DFT results

We ran r2SCAN on a substitutional Au impurity at the Ga site in ordered Ga0.875Al0.125As in #216 (ordered compound, not a random alloy, Wyckoff site 4a, 4 × As at d_avg = 2.46 Å) (remark: this charge state isn't settled) and found that its Bader charge of the Au atom in charge state 0 is -0.24 e.